Simulation summary

## orthorhombic HfTa2NbC4 (hafnium tantalum niobium carbide) [Pmm2, No. 25], keeping the HfTa2VC4 lattice
DFT (r2SCAN) results
nearest-neighbor distance averaged over all atoms: 2.206 Å
Nb-site bond length averaged over the 6 nearest neighbours: 2.233 Å

## cubic Sr2LaFeO6 (strontium lanthanum iron oxide) [Fm-3m, No. 225]
vdW-DF2 results
remark: not the ground state
largest local spin magnetic moment μ_spin: 2.404 Bohr magnetons

## MgZnS2 [I-42d], at 3 GPa
TASK results
calculated bandgap: 4.9 eV

## tetragonal Ca2ZnWO6 (calcium zinc tungsten oxide) [I4/m, No. 87]
HISS+SOC results
V/N: 12 Å^3/atom

## monoclinic Se4Sn2TaTe2 [C2/m, No. 12], -0.5% isotropic strain within the (001) plane
HSE06+D3(BJ) results
density of states within about 0.2 eV of the Fermi energy: 0.205 states/eV per atom
strain-induced change in total energy: 0.254 meV atom⁻¹
mean in-plane stress (negative in compression): -0.372 GPa

## cubic ScRuNiAl intermetallic [F-43m, No. 216]
hybrid DFT (HSE06) results
V/N: 14 Å^3/atom

## cubic Cs3FO4S [P-43m, No. 215]
PBEsol+D4 results
remark: doubtful
hole effective mass (harmonic mean over directions): 2.441 m_0

## LiPt2Au9 [P-3m1]
MACE-MPA-0 (machine-learned potential) results
remark: without LO-TO splitting
ω_max(Γ): 251 cm^-1

## cubic Ca6FNPbSn [F-43m, No. 216]
hybrid DFT (HSE06) results
calculated min. direct gap: 0.639 eV

## tetragonal DyRuSi3 (dysprosium ruthenium silicide) [I4mm, No. 107]
DFT (PBEsol) results
enthalpy of formation: -0.7 eV/atom

## Fe2NiPb [F-43m]
DFT (PBEsol) results
V/N: 14 Å^3/atom

## orthorhombic CoVO3 (cobalt vanadium oxide) [Cmcm, No. 63]
DFT (r2SCAN) results
enthalpy of formation: -2.0 eV/atom